Task: estimate the r2SCAN+rVV10 result for the 197Au Mössbauer spectrum of KAuCl2 (R-3m, No. 166).
Answer: ΔE_Q(Au) -4.02 mm/s, zz component of the Au electric-field-gradient tensor in its principal axis system -37.9 ×10²¹ V/m² and Au-site field-gradient asymmetry parameter 0.00

Q: What does DFT-r2SCAN give for the 197Au Mössbauer spectrum of TaNbAuZn (Cmm2)?
A: The ΔE_Q(Au) is 0.68 mm/s, the zz component of the Au electric-field-gradient tensor in its principal axis system is 5.95 ×10²¹ V/m² and the Au-site field-gradient asymmetry parameter is 0.72.

Q: What does DFT-r2SCAN give for the 197Au Mössbauer spectrum of Zr2Au2Zn15 (R-3m, No. 166)?
A: The ΔE_Q(Au) is -0.41 mm/s, the zz component of the Au electric-field-gradient tensor in its principal axis system is -3.91 ×10²¹ V/m² and the Au-site field-gradient asymmetry parameter is 0.00.

Q: What does DFT-r2SCAN give for the 193Ir Mössbauer spectrum of Cs2NaIrH6 (P-3m1, No. 164)?
A: The ΔE_Q(Ir) is 0.83 mm/s, the zz component of the Ir electric-field-gradient tensor in its principal axis system is 5.37 ×10²¹ V/m² and the Ir-site field-gradient asymmetry parameter is 0.00.

Task: estimate the DFT-r2SCAN result for the 193Ir Mössbauer spectrum of LaIrSiP (P4/nmm, No. 129).
Answer: ΔE_Q(Ir) 0.10 mm/s, zz component of the Ir electric-field-gradient tensor in its principal axis system 0.66 ×10²¹ V/m² and Ir-site field-gradient asymmetry parameter 0.00

Q: What does DFT-r2SCAN give for the 193Ir Mössbauer spectrum of Mg8IrAg2 (C2/m)?
A: The ΔE_Q(Ir) is -1.06 mm/s, the zz component of the Ir electric-field-gradient tensor in its principal axis system is -6.74 ×10²¹ V/m² and the Ir-site field-gradient asymmetry parameter is 0.31.

Q: What does DFT-r2SCAN give for the 193Ir Mössbauer spectrum of LiIrB (Fddd, No. 70)?
A: The ΔE_Q(Ir) is 4.33 mm/s, the zz component of the Ir electric-field-gradient tensor in its principal axis system is 28.1 ×10²¹ V/m² and the Ir-site field-gradient asymmetry parameter is 0.07.

Q: What does DFT-r2SCAN give for the 193Ir Mössbauer spectrum of Mg3Ir (P63/mmc)?
A: The ΔE_Q(Ir) is -0.53 mm/s, the zz component of the Ir electric-field-gradient tensor in its principal axis system is -3.46 ×10²¹ V/m² and the Ir-site field-gradient asymmetry parameter is 0.00.

Task: estimate the DFT-r2SCAN result for the 193Ir Mössbauer spectrum of BaIr2AsP (I4mm, No. 107).
Answer: ΔE_Q(Ir) -0.94 mm/s, zz component of the Ir electric-field-gradient tensor in its principal axis system -5.74 ×10²¹ V/m² and Ir-site field-gradient asymmetry parameter 0.61

Task: estimate the DFT-r2SCAN result for the 193Ir Mössbauer spectrum of CaYIr2Al (Imm2).
Answer: ΔE_Q(Ir) -6.47 mm/s, zz component of the Ir electric-field-gradient tensor in its principal axis system -41.1 ×10²¹ V/m² and Ir-site field-gradient asymmetry parameter 0.35

Q: What does DFT-r2SCAN give for the 193Ir Mössbauer spectrum of Gd2Ir2Be (Immm)?
A: The ΔE_Q(Ir) is -6.50 mm/s, the zz component of the Ir electric-field-gradient tensor in its principal axis system is -40.4 ×10²¹ V/m² and the Ir-site field-gradient asymmetry parameter is 0.51.

Q: What does DFT-r2SCAN give for the 197Au Mössbauer spectrum of Ca4PtAgAu2 (R-3m, No. 166)?
A: The ΔE_Q(Au) is 0.02 mm/s.

Task: estimate the DFT-r2SCAN result for the 193Ir Mössbauer spectrum of Zr3MnIr2 (P4/mmm, No. 123).
Answer: ΔE_Q(Ir) -1.63 mm/s, zz component of the Ir electric-field-gradient tensor in its principal axis system -10.6 ×10²¹ V/m² and Ir-site field-gradient asymmetry parameter 0.00

Task: estimate the DFT-r2SCAN result for the 197Au Mössbauer spectrum of Ag2AuAl (P4/nmm, No. 129).
Answer: ΔE_Q(Au) 0.22 mm/s, zz component of the Au electric-field-gradient tensor in its principal axis system 2.05 ×10²¹ V/m² and Au-site field-gradient asymmetry parameter 0.00

Task: estimate the DFT-r2SCAN result for the 193Ir Mössbauer spectrum of Ba6IrPtAu2 (R3, No. 146).
Answer: ΔE_Q(Ir) -0.19 mm/s, zz component of the Ir electric-field-gradient tensor in its principal axis system -1.22 ×10²¹ V/m² and Ir-site field-gradient asymmetry parameter 0.00

Q: What does DFT-r2SCAN give for the 193Ir Mössbauer spectrum of YbIrGe (Pnma)?
A: The ΔE_Q(Ir) is -1.47 mm/s, the zz component of the Ir electric-field-gradient tensor in its principal axis system is -8.57 ×10²¹ V/m² and the Ir-site field-gradient asymmetry parameter is 0.86.

Q: What does DFT-r2SCAN give for the 193Ir Mössbauer spectrum of Zr2Ir3Si (R-3m, No. 166)?
A: The ΔE_Q(Ir) is -2.35 mm/s, the zz component of the Ir electric-field-gradient tensor in its principal axis system is -14.6 ×10²¹ V/m² and the Ir-site field-gradient asymmetry parameter is 0.50.

Q: What does DFT-r2SCAN give for the 193Ir Mössbauer spectrum of Nb8Ir (Fmmm, No. 69)?
A: The ΔE_Q(Ir) is -1.00 mm/s, the zz component of the Ir electric-field-gradient tensor in its principal axis system is -5.99 ×10²¹ V/m² and the Ir-site field-gradient asymmetry parameter is 0.69.

Task: estimate the DFT-r2SCAN result for the 193Ir Mössbauer spectrum of Y2IrGa3 (Cm, No. 8).
Answer: ΔE_Q(Ir) 1.38 mm/s, zz component of the Ir electric-field-gradient tensor in its principal axis system 8.63 ×10²¹ V/m² and Ir-site field-gradient asymmetry parameter 0.48

Task: estimate the DFT-r2SCAN result for the 197Au Mössbauer spectrum of Ti2AuZn6 (Cmmm).
Answer: ΔE_Q(Au) 0.81 mm/s, zz component of the Au electric-field-gradient tensor in its principal axis system 7.63 ×10²¹ V/m² and Au-site field-gradient asymmetry parameter 0.16

Q: What does DFT-r2SCAN give for the 193Ir Mössbauer spectrum of TiMnIrGa (I-4m2)?
A: The ΔE_Q(Ir) is -0.22 mm/s, the zz component of the Ir electric-field-gradient tensor in its principal axis system is -1.43 ×10²¹ V/m² and the Ir-site field-gradient asymmetry parameter is 0.00.

Q: What does DFT-r2SCAN give for the 197Au Mössbauer spectrum of AuV2O6 (C2/c, No. 15)?
A: The ΔE_Q(Au) is 0.79 mm/s, the zz component of the Au electric-field-gradient tensor in its principal axis system is 6.66 ×10²¹ V/m² and the Au-site field-gradient asymmetry parameter is 0.84.

Q: What does DFT-r2SCAN give for the 197Au Mössbauer spectrum of Cu3Au2Zn4 (C2/m, No. 12)?
A: The ΔE_Q(Au) is -0.40 mm/s, the zz component of the Au electric-field-gradient tensor in its principal axis system is -3.52 ×10²¹ V/m² and the Au-site field-gradient asymmetry parameter is 0.68.

Q: What does DFT-r2SCAN give for the 193Ir Mössbauer spectrum of La4Ir2S (C2/m)?
A: The ΔE_Q(Ir) is -1.25 mm/s, the zz component of the Ir electric-field-gradient tensor in its principal axis system is -8.08 ×10²¹ V/m² and the Ir-site field-gradient asymmetry parameter is 0.21.